Simulation summary

* Ge2PtS2Te2 (space group C2/m), sheet, 3 layers: BEEF-vdW ionization potential 5.84 eV
* ordered Bi₂S₁.₅Se₁.₅ (010) surface (space group Pmc2₁), thickness t = 11.5 Å: r²SCAN ionization potential 5.86 eV
* BeHg₃Te₄ (100) surface (space group I4̄2m), thickness t = 9.4 Å: HSE ionization potential 5.87 eV
* BiBrO₂Sr (010) surface (space group P2₁/m), thickness t = 8.5 Å: GGA-PBEsol ionization potential 5.55 eV
* Fr₂I₄Sn, (100) surface slab, thickness t ≈ 9 Å (ordered-cell indices), Br substitution at the outermost I sites: GGA-PBEsol ionization potential 4.67 eV
* S₂Se₂SnTi (110) surface (space group Imm2), thickness t = 15.3 Å: HSE (remark: doubtful: this k-mesh is coarse for a metal) ionization potential 6.40 eV
* ordered Cs₀.₂K₀.₈H (010) surface (space group C2/m), thickness t = 8.1 Å: HSE ionization potential 3.93 eV
* YSeF (yttrium fluoroselenide) (space group P4/nmm), (100) slab, thickness t = 11.5 Å: GGA-PBEsol ionization potential 5.19 eV
* MgCd4Se2Te3 (space group Cm), (010) surface, 6.7 Å film: HISS ionization potential 6.26 eV
* Pb₃SSeTe (100) surface (space group C2/m), thickness t = 13.0 Å: LDA ionization potential 4.50 eV
* ZrTiNi2Ge2 (space group R3m), (11-20) surface, 8.1 Å film: r²SCAN+rVV10 ionization potential 4.08 eV
* SiTe₂ (silicon ditelluride), 2D slab: r²SCAN ionization potential 5.41 eV
* IrPTe (010) surface (space group Pca2₁), thickness t = 18.2 Å: LDA ionization potential 5.22 eV
* CaCl₄Mn, 2D slab: r²SCAN ionization potential 7.05 eV
* NbO₄Ti (100) surface (space group Pmma), thickness t = 5.8 Å: r²SCAN ionization potential 4.05 eV
* ScNbO4 (space group C2/c), (110) surface, 9.0 Å film: HSE ionization potential 6.95 eV